According to LDA, Sn4Te3SeH4I4 in R3m has a calculated bandgap of 0.15 eV.
According to r²SCAN, K2NiF4-type K$_2$MnF$_4$ has a Hill shear modulus of 20.62 GPa, an aggregate Young's modulus Y (VRH) of 54.38 GPa, a C$_{11}$ of 94.95 GPa, a C$_{12}$ of 22.97 GPa, a C$_{13}$ of 30.72 GPa and a C$_{33}$ of 91.46 GPa.
According to rVV10, Hf2TiRu in P4/mmm has an average DOS within approximately ±0.2 eV of the Fermi level of 1.304 states/eV per atom and a Fermi-surface average of v$_F$ of 2.864 10⁵ m/s.
At the r²SCAN level, B2 PdAl in Pm$\bar{3}$m, No. 221 (at the lattice parameters of PdGa) shows an average DOS within approximately ±0.2 eV of the Fermi level of 0.305 states/eV per atom, a Fermi-surface average of v$_F$ of 10.28 10⁵ m/s, a Hill shear modulus of 53.55 GPa, an aggregate Young's modulus Y (VRH) of 143.7 GPa, a C$_{11}$ of 188.7 GPa and a C$_{12}$ of 132.8 GPa.
According to PBEsol, Mn$_{16}$SnGe in C2/m, No. 12 (remark: without LO-TO splitting) has a highest Γ-point phonon frequency of 340 1/cm.
At the PET-OMat-S (machine-learned potential) level, AuAgS$_4$ in P2/c, No. 13 shows an E$_{form}$ of -0.02 eV atom⁻¹.
At the HSE06+D3 level, C2N4O4S3 in C2/c (at 4.5 GPa) shows a m$_e$* of 2.43 m₀.
According to mBEEF, La$_2$Rh$_4$GaAl$_3$ in P$\bar{4}$m2, No. 115 has a mean atomic volume of 18.5 Å^3/atom.
According to PBE0, IrCuS$_4$ in P2/m, No. 10 has a mean atomic volume of 17.7 Å^3/atom.
At the optB88-vdW level, MoW$_3$Te$_8$ in Cm, No. 8 (remark: doubtful: it includes the strain energy of another functional's geometry) shows an E$_{form}$ of -0.09 eV atom⁻¹.
At the PBEsol level, AgSbTe2 in Cmmm (remark: doubtful) shows a Fermi-surface average of v$_F$ of 8.018 10⁵ m/s.
According to PET-OMat-S (machine-learned potential), ZrTaNi$_2$Si$_4$ in P4mm, No. 99 has a C$_{44}$ of 118.5 GPa, a Poisson's ratio ν$_H$ in the Hill approximation of 0.258, a longitudinal sound velocity v$_l$ (polycrystalline) of 6.145 km/s, a shear sound speed (polycrystalline) of 3.511 km/s and a Debye temperature from elastic constants of 476.4 K.
At the PBEsol level, Ru2Ir9Co in P4/mmm (-0.5% biaxial strain in the (100) plane) shows a mean atomic volume of 13.6 Å^3/atom.
According to r2SCAN+rVV10, MgZrCuRh in P$\bar{4}$2m, No. 111 has an average DOS within approximately ±0.4 eV of the Fermi level of 0.581 states/eV per atom.
At the WC level, L12 TiIr$_3$ shows an average DOS within approximately ±0.2 eV of the Fermi level of 0.690 states/eV per atom and a Fermi-surface average of v$_F$ of 4.811 10⁵ m/s.
At the MACE-MPA-0 (machine-learned potential) level, MnFe3PtNi3 in Cm (remark: not the ground state) shows an E$_{form}$ of -0.04 eV atom⁻¹.
According to PBEsol, Ba3Ni2O5 in Cmmm has a net magnetic moment μ of 0.08 μB per atom.
At the HSE06 level, ScCoGeC in Pmc21 shows a calculated bandgap of 0.00 eV.
At the MS0 level, Zn$_2$SiS$_4$ in I$\bar{4}$2d, No. 122 (remark: doubtful: it includes the strain energy of another functional's geometry) shows an E$_{form}$ of -0.67 eV atom⁻¹.
According to PBEsol, Sc$_5$In$_4$Ge in P4/mmm, No. 123 (biaxial ε$_∥$ = -3%, (110) plane) has an average DOS within approximately ±0.2 eV of the Fermi level of 1.062 states/eV per atom, an elastic strain energy of 17.36 meV atom⁻¹ and a mean in-plane stress σ$_∥$ (positive = tensile) of -4.830 GPa.
According to r²SCAN, HfZr$_2$NbS$_8$ in I4/mmm, No. 139 has a mean atomic volume of 19.8 Å^3/atom.
At the r²SCAN level, CdHgGe2P3As in P1 shows a median photon energy hν for optical transitions of 3.409 eV.
At the PET-OMAD-S (machine-learned potential) level, In$_3$As$_2$Sb in Immm, No. 71 (biaxial ε$_∥$ = +1%, (001) plane) shows a mean atomic volume of 24.4 Å^3/atom.
According to PBEsol, CrAl$_3$ in I4/mmm, No. 139 (+1% [001] uniaxial strain) (remark: not the ground state) has a mean atomic volume of 14.4 Å^3/atom.
According to WC, C14 TiCr$_2$ (-3% (0001) biaxial strain, out-of-plane dimension fixed) has an average DOS within approximately ±0.4 eV of the Fermi level of 0.751 states/eV per atom.
At the LDA level, In$_2$Ga$_2$ZnCuO$_8$ in Pm, No. 6 (+2% [010] uniaxial strain) shows an average DOS within approximately ±0.4 eV of the Fermi level of 0.170 states/eV per atom, a DOS spin polarization near E$_F$ of -69.47 % and a maximum site-projected spin moment of 0.579 Bohr magnetons.
According to mBJ, brookite (TiO$_2$) (+5.4% shear deformation between [001] and [100]) has a harmonic average of the effective mass of holes over crystal directions of 1.899 m₀. Experiment gives unstrained TiO2 (anatase, I41/amd) a hole mass of 0.8 m_e (298 K).
At the HSE06+D3(BJ) level, ZrSi3S8 in P2/m shows a calculated bandgap of 0.44 eV.
At the r²SCAN level, PdAuSb$_2$ in P$\bar{3}$m1, No. 164 (pressure: 2 GPa) shows a compression modulus of 111 GPa.
At the PBEsol level, Hg$_2$MgZnSe$_4$ in Fmm2, No. 42 shows a calculated bandgap of 0.25 eV.
At the r²SCAN level, InGaAl5P7 in R3m (-1% biaxial strain in the (0001) plane) shows a mean atomic volume of 20.9 Å^3/atom.
According to r2SCAN+rVV10, WMo$_2$S$_3$Se$_3$ in Cm, No. 8 (remark: doubtful: it includes the strain energy of another functional's geometry) has an E$_{form}$ of -0.87 eV atom⁻¹.